Calculated properties

AgSeF6 (Fm-3m) was studied in r2SCAN, where its daylight through a 10 nm film equals 97 % and its mean interband ε2 from 800 to 2500 nm equals 1.5.